Computed values

crystal; case; functional; remark; result
gaseous SiEt2; name: diethylsilicon; CCSD(T)//ωB97X-D3(BJ); not checked against measurements; "vertical ionization energy 8.08 eV; AIE 7.64 eV; electron affinity at the fixed neutral geometry 0.41 eV; vertical electron detachment energy of the anion 0.61 eV"
gaseous InMe(O2CH); name: (formato)(methyl)indium; r2SCAN-D4//ωB97X-D3(BJ); not checked against measurements; "vertical ionization energy 7.84 eV; AIE 6.86 eV; electron affinity at the fixed neutral geometry 1.30 eV; electron affinity (adiabatic) 1.79 eV; vertical electron detachment energy of the anion 2.19 eV"
gaseous Ni(C2Me2)(CO)3; name: (2-butyne)tricarbonylnickel; ωB97M-V//ωB97X-D3(BJ); "not checked against measurements; the double hybrid and the other functionals disagree"; "vertical ionization energy 7.20 eV; AIE 6.66 eV"
gaseous CH2Cl2; name: dichloromethane; PBE0-D3(BJ)//ωB97X-D3(BJ); -; "vertical ionization energy 11.07 eV; AIE 10.82 eV"
gaseous RhCl(CO); name: carbonylchlororhodium; B2GP-PLYP-D3(BJ)//ωB97X-D3(BJ); "not checked against measurements; a ground state's spin is unsure"; "vertical ionization energy 9.72 eV; AIE 9.22 eV; electron affinity at the fixed neutral geometry 2.86 eV; electron affinity (adiabatic) 3.07 eV"
gaseous CoHF; name: fluorohydridocobalt; ωB97M-V//ωB97X-D3(BJ); not checked against measurements; "vertical ionization energy 11.22 eV; electron affinity at the fixed neutral geometry 1.60 eV; electron affinity (adiabatic) 1.65 eV; vertical electron detachment energy of the anion 1.71 eV"
gaseous GaMeI; name: iodo(methyl)gallium; CCSD(T)//ωB97X-D3(BJ); not checked against measurements; "vertical ionization energy 7.63 eV; AIE 6.69 eV; electron affinity (adiabatic) 2.14 eV"
gaseous CrCl4; name: chromium tetrachloride; PBE0-D3(BJ)//ωB97X-D3(BJ); not checked against measurements; "vertical ionization energy 10.47 eV; AIE 10.33 eV; electron affinity at the fixed neutral geometry 3.29 eV; electron affinity (adiabatic) 4.02 eV; vertical electron detachment energy of the anion 4.64 eV"
gaseous AlH2(NH2); name: amidodihydridoaluminium; CCSD(T)//ωB97X-D3(BJ); -; vertical ionization energy 10.15 eV
gaseous AlMe(PH3); name: methyl(phosphine)aluminium; B2GP-PLYP-D3(BJ)//ωB97X-D3(BJ); not checked against measurements; "vertical ionization energy 7.02 eV; AIE 6.53 eV"
gaseous AlBr2; name: aluminium dibromide; ωB97M-V//ωB97X-D3(BJ); not checked against measurements; "vertical ionization energy 8.43 eV; electron affinity at the fixed neutral geometry 2.01 eV; electron affinity (adiabatic) 2.58 eV; vertical electron detachment energy of the anion 3.06 eV"
gaseous BH(OMe)2; name: dimethoxyborane; CCSD(T)//ωB97X-D3(BJ); not checked against measurements; "vertical ionization energy 10.89 eV; AIE 10.41 eV"
gaseous AlBr3(py); name: tribromo(pyridine)aluminium; PBE0-D3(BJ)//ωB97X-D3(BJ); not checked against measurements; "vertical ionization energy 9.23 eV; AIE 8.86 eV; electron affinity at the fixed neutral geometry 1.03 eV; electron affinity (adiabatic) 1.51 eV; vertical electron detachment energy of the anion 1.83 eV"
gaseous MoH2F3; name: trifluorodihydridomolybdenum; r2SCAN-D4//ωB97X-D3(BJ); not checked against measurements; "vertical ionization energy 9.47 eV; adiabatic ionization potential with rearrangement of the cation 8.76 eV; electron affinity at the fixed neutral geometry 0.67 eV; electron affinity (adiabatic) 2.04 eV; vertical electron detachment energy of the anion 3.19 eV"
gaseous TiCl3(O2CH); name: trichloro(formato)titanium; B2GP-PLYP-D3(BJ)//ωB97X-D3(BJ); not checked against measurements; "vertical ionization energy 11.34 eV; adiabatic ionization potential with rearrangement of the cation 10.70 eV; electron affinity at the fixed neutral geometry 2.11 eV; electron affinity (adiabatic) 2.65 eV; vertical electron detachment energy of the anion 3.05 eV"
gaseous SiH2BrI; name: bromoiodosilane; B2GP-PLYP-D3(BJ)//ωB97X-D3(BJ); -; "vertical ionization energy 9.86 eV; AIE 9.61 eV"
gaseous NHBr2; name: dibromoamine; PBE0-D3(BJ)//ωB97X-D3(BJ); -; vertical ionization energy 9.68 eV
gaseous ReO3Me; name: methyltrioxorhenium; B2GP-PLYP-D3(BJ)//ωB97X-D3(BJ); spin-contaminated; vertical ionization energy 12.26 eV
gaseous SiHBr; name: bromosilylene; ωB97M-V//ωB97X-D3(BJ); -; "vertical ionization energy 9.32 eV; AIE 9.01 eV"
gaseous Sn(tBu); name: (tert-butyl)tin; r2SCAN-D4//ωB97X-D3(BJ); not checked against measurements; "vertical ionization energy 6.69 eV; AIE 6.55 eV; electron affinity at the fixed neutral geometry 1.10 eV; electron affinity (adiabatic) 1.23 eV; vertical electron detachment energy of the anion 1.23 eV"
gaseous SiCl3(OCH2CF3); name: trichloro(2,2,2-trifluoroethoxy)silane; PBE0-D3(BJ)//ωB97X-D3(BJ); not checked against measurements; "vertical ionization energy 11.39 eV; AIE 10.76 eV; electron affinity (adiabatic) 0.80 eV; vertical electron detachment energy of the anion 2.97 eV"
gaseous SnHI; name: hydridoiodotin; r2SCAN-D4//ωB97X-D3(BJ); not checked against measurements; "vertical ionization energy 8.60 eV; AIE 8.55 eV; electron affinity (adiabatic) 1.69 eV"
gaseous As(SiH3); name: (silyl)arsenic; CCSD(T)//ωB97X-D3(BJ); not checked against measurements; "vertical ionization energy 9.17 eV; adiabatic ionization potential with rearrangement of the cation 8.37 eV; electron affinity at the fixed neutral geometry 1.44 eV; electron affinity (adiabatic) 1.56 eV; vertical electron detachment energy of the anion 1.68 eV"
gaseous SnMeI; name: iodo(methyl)tin; ωB97M-V//ωB97X-D3(BJ); not checked against measurements; "vertical ionization energy 8.48 eV; AIE 8.27 eV; electron affinity (adiabatic) 1.39 eV"
gaseous V(NH2); name: amidovanadium; B2GP-PLYP-D3(BJ)//ωB97X-D3(BJ); not checked against measurements; "vertical ionization energy 6.49 eV; AIE 6.47 eV; electron affinity at the fixed neutral geometry 0.54 eV; electron affinity (adiabatic) 0.58 eV; vertical electron detachment energy of the anion 0.59 eV"
gaseous Cr(PF3); name: (trifluorophosphine)chromium; B2GP-PLYP-D3(BJ)//ωB97X-D3(BJ); not checked against measurements; "vertical ionization energy 6.07 eV; AIE 5.94 eV; electron affinity at the fixed neutral geometry 0.31 eV; electron affinity (adiabatic) 0.64 eV; vertical electron detachment energy of the anion 0.79 eV"
gaseous NiI(NH2); name: amidoiodonickel; PBE0-D3(BJ)//ωB97X-D3(BJ); not checked against measurements; "vertical ionization energy 8.93 eV; electron affinity (adiabatic) 2.07 eV"
gaseous Al(NEtMe2); name: (ethyldimethylamine)aluminium; PBE0-D3(BJ)//ωB97X-D3(BJ); not checked against measurements; "vertical ionization energy 4.74 eV; AIE 4.69 eV"
gaseous Ru(NMe2)3; name: tris(dimethylamido)ruthenium; r2SCAN-D4//ωB97X-D3(BJ); not checked against measurements; "vertical ionization energy 6.67 eV; AIE 6.08 eV; electron affinity at the fixed neutral geometry 0.42 eV; electron affinity (adiabatic) 0.58 eV; vertical electron detachment energy of the anion 0.51 eV"
gaseous RuI4; name: ruthenium tetraiodide; r2SCAN-D4//ωB97X-D3(BJ); not checked against measurements; "vertical ionization energy 7.88 eV; AIE 7.99 eV"
gaseous TiCpBr; name: bromo(cyclopentadienyl)titanium; r2SCAN-D4//ωB97X-D3(BJ); not checked against measurements; "vertical ionization energy 6.82 eV; AIE 6.75 eV; electron affinity at the fixed neutral geometry 0.72 eV"
gaseous TiCl2(NH2); name: amidodichlorotitanium; r2SCAN-D4//ωB97X-D3(BJ); not checked against measurements; "vertical ionization energy 8.00 eV; AIE 7.83 eV; electron affinity at the fixed neutral geometry 0.69 eV; electron affinity (adiabatic) 1.08 eV; vertical electron detachment energy of the anion 1.66 eV"